Calculated properties

Formula, System, Method, Remark, Electron energy at the peak of the ionisation cross section [eV]
gaseous SnMe3(OH), name: hydroxotrimethyltin, binary-encounter-Bethe (BEB) theory on G0W0 levels//ωB97X-D3(BJ), not checked against measurements, 72
gaseous GeS2, name: germanium disulfide, binary-encounter-Bethe (BEB) theory on G0W0 levels//ωB97X-D3(BJ), not checked against measurements, 57
gaseous B(NH2)(NHtBu)2, name: aminobis(tert-butylamino)borane, binary-encounter-Bethe (BEB) theory on G0W0 levels//ωB97X-D3(BJ), not checked against measurements, 74
gaseous Si(NMe2)(OH), name: (dimethylamido)(hydroxo)silicon, binary-encounter-Bethe (BEB) theory on G0W0 levels//ωB97X-D3(BJ), not checked against measurements, 73
gaseous SnCl2I2, name: dichlorodiiodotin, binary-encounter-Bethe (BEB) theory on G0W0 levels//ωB97X-D3(BJ), not checked against measurements, 59
gaseous SnO(OH)2, name: dihydroxooxotin, binary-encounter-Bethe (BEB) theory on G0W0 levels//ωB97X-D3(BJ), not checked against measurements, 84
gaseous BCl2(StBu), name: (tert-butanethiolato)dichloroborane, binary-encounter-Bethe (BEB) theory on G0W0 levels//ωB97X-D3(BJ), not checked against measurements, 70
gaseous ZnPh2, name: diphenylzinc, binary-encounter-Bethe (BEB) theory on G0W0 levels//ωB97X-D3(BJ), not checked against measurements, 73
gaseous CFI2, name: fluorodiiodomethyl radical, binary-encounter-Bethe (BEB) theory on G0W0 levels//ωB97X-D3(BJ), not checked against measurements, 63
gaseous InF2Br, name: bromodifluoroindium, binary-encounter-Bethe (BEB) theory on G0W0 levels//ωB97X-D3(BJ), not checked against measurements, 92
gaseous SnH3, name: tin trihydride, binary-encounter-Bethe (BEB) theory on G0W0 levels//ωB97X-D3(BJ), not checked against measurements, 51
gaseous SeCl(NEt2), name: chloro(diethylamido)selenium, binary-encounter-Bethe (BEB) theory on G0W0 levels//ωB97X-D3(BJ), not checked against measurements, 69